First-principles data

Formula & Space group & Functional & Electronic permittivity & Ionic permittivity & Refractive index & Birefringence & Reflectance below the gap & Electronic polarisability [Å³ per formula unit] \\
\hline
CsRb2SiF7 & P4/mbm & DFT (r2SCAN) & 2.07 & 4.43 & 1.44 & 0.011 & 0.032 & 11.9 \\